DFT results

Within r2SCAN+rVV10, I/RuAl(110) with 12.0 I atoms nm⁻² adsorbed on the originally clean surface (lateral cell area of 1.00 nm²) (remark: a rebuilt layer, which a real surface needn't reach; from a provisional projection; r2SCAN+rVV10's magnetism here may be an artefact) is found to have an ICOHP_avg,before of retained Ru–Al back bonds for surface Ru that ends up bonded to 1 added I of -1.80 eV and a final-state average ICOHP of the unbroken back bonds to Al of surface Ru atoms having 1 added I neighbours of -1.77 eV.
an additional O atom in a-Ti37Al27C36 (single cell, lowest-energy site, Ti neighbors at 1.96, 1.98, 2.01 and 2.04 Å) was studied in r2SCAN (remark: a most stable site has a host atom moved to another place, and a lower one may have been missed; a learned potential made the glass), where its lowest of the three local vibrational mode (LVM) frequencies of O in the frozen host equals 350 cm-1, its middle of the three O normal-mode frequencies in a rigid host equals 448 cm-1 and its O vibrational frequency (frozen host, highest of three modes) equals 593 cm-1.
gaseous Zn(NHtBu)2 (name: bis(tert-butylamido)zinc) was studied in r2SCAN-D4//ωB97X-D3(BJ) (remark: not checked against measurements; the ion is at best metastable), where its AEA equals -0.03 eV and its vertical detachment energy of the anion equals 0.96 eV.
Within r2SCAN+rVV10//rev-vdW-DF2, CH2OH on Al-terminated θ-CuAl2(001) (remark: the same calculation in rev-vdW-DF2 missed its lab check) is found to have a formation energy referenced to gas-phase CH4, H2O and H2 of 0.85 eV.
C2H3Cl → CHClCH + H (gas phase) (parent molecule: chloroethylene) was studied in B2GP-PLYP-D3(BJ)//ωB97X-D3(BJ) (remark: not checked against measurements), where its ΔE_diss(0 K) equals 4.72 eV.
The reaction [C6H7N]* + Ru(tmm)(CO)3 → [C6H7N]Ru(tmm)(CO)2* + CO (Ru(tmm)(CO)3 = tricarbonyl(trimethylenemethane)ruthenium) at a full inhibitor layer of aniline (bound by aniline → aniline*; 1.8 per nm²) on bare Pt(111) surface (lateral cell area: 1.67 nm²) was studied in optB88-vdW//r2SCAN+rVV10 (remark: not checked against measurements; the separated products may be too high), where its energy of the separated products relative to the separated reactants equals 0.34 eV.
the MoH2(EtCp)2/CH3CH2OH thermal ALD process for Mo on Mo(110) (doses: 10 Pa for 2 s then 100 Pa for 10 s, with 5 s purges) was studied in a mean-field microkinetic model on RPBE//rev-vdW-DF2 (worse than guessing on published processes) (remark: this model missed its lab check; the precursor already loosens a ligand as it lands; the model has no sink for the precursor's carbon, so any that stays limits growth; no growth of Mo, with solid Mo2C favoured; that may be false, as this functional puts deposition too far uphill), where its net GPC (Mo, 100 °C) equals 0.00 atoms/nm².
a near-interface N dangling bond back-bonded to two Si for Si3N4 on Si(001) (4.4 Å into the amorphous Si3N4 from interface 1, total charge 0, reaction: N• + H2 → N-H + H) was studied in LC-ωPBE + transition-state theory with a kT/h prefactor (remark: one path at one site in one model; the products have a lower arrangement; not checked against measurements), where its decadic logarithm of the ZPVE-corrected rate constant of the reverse reaction in s⁻¹ at 125 °C equals 4.8 and its decadic logarithm of the ZPVE-corrected rate constant of the reverse reaction in s⁻¹ at 400 °C equals 8.3.
The reaction Hf(NEtMe)4 → Hf(NEtMe)3* + NEtMe* (Hf(NEtMe)4 = tetrakis(ethylmethylamido)hafnium) on bare Ru(0001) (1.01 nm² cell) was studied in optB88-vdW//r2SCAN+rVV10 (remark: r2SCAN+rVV10 missed its lab check on barriers; crowded by its periodic images), where its reaction barrier from the adsorbed state equals 0.78 eV and its ETS − E(separated reactants) equals -2.32 eV.
the aqueous conversion of [Mn(OH)2(H2O)4]⁺ (octahedral, quintet) to [Mn(OH)2(H2O)3]⁺ (square pyramidal, quintet) (balanced by liquid water) was studied in PBE0-D3(BJ)/SMD//B3LYP-D4 with no outer waters (remark: not checked against measurements), where its standard Gibbs energy change at 25 °C equals 2.4 kJ mol⁻¹.
Within transition-state theory on r2SCAN+rVV10, the reaction Sc (adatom) + In (top layer) → Sc (top layer) + In (adatom) (an adatom's exchange into the top layer) on clean InN(11-20) (1.40 nm² cell) (remark: not checked against measurements) is found to have a lg(k/s⁻¹), intermediate → TS, at 400 °C of 12.2, a lg(k/s⁻¹), intermediate → TS, at 550 °C of 12.3 and a lg(k/s⁻¹), intermediate → TS, at 700 °C of 12.3.
An O atom (bonded to 1 In and 3 Zn; 3.58 Å from the defect) at interstitial H (charge +1; as a hydroxyl; nearest metals Zn at 2.4 Å, Zn at 2.4 Å, Zn at 2.4 Å, In at 2.5 Å and In at 2.7 Å) in In-Zn-O in the amorphous phase (In:Zn at. ratio 1:3) was studied in LAK on r2SCAN geometries (remark: such values missed their lab check; a learned potential made the glass; the sign means little, as η is near 1), where its ¹⁷O quadrupolar coupling constant C_Q equals -2.23 MHz.
Within PBEsol on r2SCAN+rVV10 geometries, a (001)-oriented SrTiO3/SrSnO3 perovskite superlattice (layer thicknesses of 1 and 1 cation planes, no external stress, P1 phase, pseudocubic a ≤ b) (remark: not checked against measurements; its symmetry isn't settled) is found to have an average Born effective charge of Sn along the a axis of 4.24 e, a mean tin dynamical effective charge along the b axis of 4.24 e, a mean Sn Born charge Z* parallel to the c axis of 5.16 e, an average Born effective charge of O along the a axis of -2.66 e, a mean oxygen dynamical effective charge along the b axis of -2.67 e and a mean O Born charge Z* parallel to the c axis of -2.69 e.
W (Im-3m) (in compression along [110], other stresses relaxed) was studied in PBEsol, where its compressive load per unit instantaneous area at 0.8% axial shortening equals 3.21 GPa, its compressive load per unit instantaneous area at 2% axial shortening equals 8.18 GPa, its compressive load per unit instantaneous area at 4% axial shortening equals 16.6 GPa, its compressive load per unit instantaneous area at 6% axial shortening equals 25.0 GPa, its compressive load per unit instantaneous area at 8% axial shortening equals 32.4 GPa and its compressive load per unit instantaneous area at 10% axial shortening equals 37.8 GPa.
Within r2SCAN ΔSCF, a vacancy of O next to a vacancy of Zn in wurtzite ZnO (P63mc) (charge 0, atom: Zn with 4 O at 1.89 to 2.02 Å, 3.1 Å from the defect) (remark: such values missed their lab check, which had only other elements) is found to have a Zn 2p core-level binding energy shift from the defect-free crystal of -0.47 eV, an initial-state component of the zinc 2p XPS chemical shift, referenced to the defect-free host of -0.44 eV and a final-state term of the Zn 2p CLS (referenced to the defect-free bulk) of -0.03 eV.
Within r2SCAN+rVV10, one Xe atom in amorphous C96H54 (a-C:H, [H] = 36 at.%) (remark: not checked against measurements; the glass is a bond-switching model) is found to have a solution energy E_sol at the lowest-energy site (gas-phase reference, negative = bound, median over 5 simulation cells) of -0.22 eV and a median of the minimum-energy-site solution energies of 5 cells (ZPVE included, free gas as reference, negative means bound) of -0.21 eV.
substitutional N on the O site in amorphous In-Zn-O (In:Zn = 1:2) (at an O site with original In–O bond lengths of 2.11, 2.13, 2.26 and 2.32 Å) was studied in HSE06 (remark: a learned potential made the glass; not checked against measurements, and a related check on crystals missed; a single hole may be bound too weakly; one site in one model), where its (-/0) charge transition level below the CBM equals 1.23 eV and its (-/0) charge transition level above the VBM equals 0.83 eV.
An O atom (bonded to 2 In, 1 Ga and 1 Zn; 3.63 Å from the defect) at an O vacancy (charge 0; the missing O was bonded to 3 In and 1 Ga; nearest metals Ga at 1.8 Å, In at 2.0 Å, In at 2.3 Å, In at 2.6 Å and Ga at 3.6 Å) in glassy InGaZnO4 was studied in HSE06 on r2SCAN geometries (remark: such values missed their lab check; a learned potential made the glass; it may ionize in a larger cell), where its ¹⁷O quadrupolar coupling constant C_Q equals 4.16 MHz.
Within PBE0-D3(BJ)//ωB97X-D3(BJ), gaseous Mo(CO)(PH3) (name: carbonyl(phosphine)molybdenum) (remark: not checked against measurements; a ground state's spin is unsure; the neutral has a lower form) is found to have a vertical ionization potential of 6.54 eV, an adiabatic ionisation energy of 5.89 eV, an electron affinity (vertical) of 0.71 eV and an electron affinity (adiabatic, anion rearranged) of 2.15 eV.
Within TASK on r2SCAN geometries, InAs (F-43m) with Ge on 6.25% of the In sites (1.1×10²¹ cm⁻³) (periodic array of neutral dopants, at the undoped r2SCAN+rVV10 lattice, no spin-orbit coupling) (remark: the same calculation in HSE06 missed its lab check) is found to have a theoretical Eg(doped) − Eg(undoped), taken between host-like band edges of -0.268 eV.
Within PBE0-D3(BJ)//ωB97X-D3(BJ), the appearance of H⁺ from gaseous C2F5CH2OH under electron impact (co-products: CF3CF2CH2O + 2 e⁻) (parent molecule: 2,2,3,3,3-pentafluoro-1-propanol) is found to have an Eth (thermochemical, 0 K) of 17.95 eV.
the gas-phase reaction TaI5 + H2 → TaHI4 + HI was studied in ωB97M-V//PBE0-D3(BJ) (remark: not checked against measurements), where its ΔH(298 K) of reaction equals 78.2 kJ mol⁻¹, its ΔG_rxn at 298 K and 1 bar equals 66 kJ mol⁻¹, its ΔG_rxn at 500 K and 1 bar equals 58 kJ mol⁻¹ and its ΔG_rxn at 700 K and 1 bar equals 49 kJ mol⁻¹.
Within HSE06-D3//r2SCAN+rVV10, AlMe2(OiPr) adsorbed on fluorinated monoclinic ZrO2(-111), with 18.0 F per nm² (molecular adsorption, coverage 0.75 nm⁻²) (remark: not checked against measurements; counts from the monomer, though the vapour can be largely dimers; the surface is metastable, as it has a lower form; a bond of the surface opens) is found to have a ΔE_ads (negative means binding) of -2.26 eV.
the aqueous cleavage of the Si-H bond of Si(OSiH3)2(SiH3)-H (a cluster model of silicon's native oxide) by HF2⁻ (3 further explicit waters, etchant at 1 mol/L, associative path) was studied in ωB97M-V/SMD//B3LYP-D4 (remark: this method missed its lab check), where its relative electronic energy of the product complex (separated reactants set to zero) equals -144.1 kJ mol⁻¹.
Within RPBE//r2SCAN+rVV10, the reaction 1/2 N2(g) → N(surface) on N-adsorbed Ge(100) (θ = 12.5 N/nm², clean starting surface: p(2×2), buckled dimers) (lateral cell area of 1.28 nm²) (remark: r2SCAN+rVV10 missed its lab check on metals; a rebuilt layer, which a real surface needn't reach) is found to have a mean differential reaction energy over the range from zero to this coverage of 0.47 eV and a coverage-averaged reaction energy, 9.4 nm⁻² → this coverage of 0.24 eV.
tetragonal ZrO2 (P42/nmc) doped with nitrogen on 3.12% of the anion sites, charge-balanced by oxygen vacancies on 1.56% of the O sites (in its most stable orientation for a coherent match to the (111) plane of the polar polymorph under 0% biaxial strain, Zr32O61N2 supercell) was studied in r2SCAN+rVV10 (remark: this method missed its lab check), where its εr^S (static, mean) equals 43.5, its zero-frequency out-of-plane permittivity, strain-clamped, with the fourfold axis roughly 55° from the film normal equals 43.1, its lowest eigenvalue of the clamped static dielectric tensor equals 19.8, its intermediate principal value of the clamped static dielectric tensor equals 54.7 and its greatest principal value of the static relative permittivity tensor at zero strain change equals 56.1.
Within DD-RSH-CAM, hafnium at the silicon position in ordered Ge0.25Si0.75 (P-4m2, tetragonal) (ordered alloy, host site 2g (neighbors: 2 × Si, 2 × Ge, ⟨d⟩ = 2.38 Å)) is found to have a nearest-neighbour distance dNN of Hf (neighbour: Si), charge +2 of 2.57 angstrom, a distance of the Hf atom from the lattice site, charge +2 of 1.70 angstrom, a nearest-neighbour distance dNN of Hf (neighbour: Si), charge 0 of 2.61 angstrom and a distance of the Hf atom from the lattice site, charge 0 of 0.02 angstrom.
Within r2SCAN+rVV10, HfO2 in the polar orthorhombic Pca2_1 phase ((011) film, equibiaxial strain +3% (tensile positive)) is found to have an average QTAIM atomic charge of Hf of 2.74 e and an average QTAIM atomic charge of O of -1.37 e.
Within r2SCAN-D4/SMD//B3LYP-D4, the aqueous cleavage of the Si-O bond of Si(OSiH3)(OH)2-OSiH3 (a cluster model of SiO2) by water (helped by NH4⁺) (associative pathway, 3 additional explicit waters, etchant concentration 1 mol/L) (remark: this method missed its lab check; in ωB97M-V/SMD it lies below a neighboring minimum, so is no barrier from that side) is found to have a relative Gibbs energy of TS1 (Si-O formation, 25 °C, separated reactants taken as zero) of 62.1 kJ mol⁻¹ and a ΔG(separated reactants → H-transfer TS3) at 25 °C of 70.5 kJ mol⁻¹.
The reaction NH2* + iPrOH → OiPr* + NH3 (iPrOH = isopropanol) on amorphous Si3N4 film surface with NH2 and NH site densities of 4.3 and 4.3 nm⁻², respectively (lateral cell area 1.16 nm², under 10 Pa of gas) was studied in transition-state theory on rev-vdW-DF2//r2SCAN+rVV10 (remark: this method missed its lab check on sticking probabilities; its edge-sharing tetrahedra may be unusually reactive; one patch of a glass that a learned potential made; the slab has a lower form; with estimated vibrations), where its decadic logarithm of the rate coefficient in s⁻¹ for reaction out of the adsorbed state at 250 °C equals -1.8.
Gd on Si's site in 4H-SiC (P63mc) (on the 2a site with 4 C neighbours at a mean 1.88 Å) was studied in r2SCAN with HSE06 band edges (remark: this method missed its lab check on levels), where its zero-phonon line energy E_ZPL for capture of an electron by the defect with charge 0 equals 2.14 eV, its lattice relaxation energy for electron capture by the 0 charge state equals 0.39 eV, its average phonon energy for electron capture in charge state 0 equals 66 meV, its Huang–Rhys factor (lower bound) for electron capture in the 0 charge state equals 6.0, its classical activation energy for non-radiative electron capture by a centre of charge 0 equals 1.92 eV and its full width at half maximum of the emission band at 300 K for electron capture at charge 0 equals 0.41 eV.
N_O with added H near the a-HfO2/a-In3GaZn2O8 interface (depth in a-In3GaZn2O8 = 6.4 Å, relative to interface 1) was studied in HSE06 (remark: one site in one model; includes a wider rearrangement of the stack; the passivant doesn't stay bonded at the defect; not checked against measurements), where its E_bind (> 0 if bound) relative to interstitial H 6.3 Å into amorphous In3GaZn2O8, EF at VBM (a-In3GaZn2O8) equals 0.32 eV.